Computed values

| crystal | space group | system | theory | remark | result |
|---|---|---|---|---|---|
| hexagonal cerium gold germanide CeAuGe | P6₃mc | - | PBEsol | - | net moment 0.33 μB per atom |
| hexagonal intermetallic CaFe₂Ni₃ | P6/mmm | - | TPSS | doubtful: it includes the strain energy of another functional's geometry | energy of formation 0.03 eV per atom |
| orthorhombic tin lead oxide SnPbO₂ | Pmm2 | 3/3 SL | r2SCAN+D3(BJ) | - | density 7.962 g/cm³; mean distance to the nearest neighbour 2.226 Å; lattice constant a 3.886 Å; lattice constant b 11.71 Å; lattice constant c 4.920 Å; mean distance from Sn to its 4 nearest neighbours 2.207 Å |
| monoclinic ordered Cu₂GeTe₀.₅S₀.₅Se₂ | Cm | 2/2 SL | HSE06 | doubtful: differences from other cells or methods may come from unequal k-meshes, smearings or other settings | onset of strong absorption (10 per μm) 1.475 eV |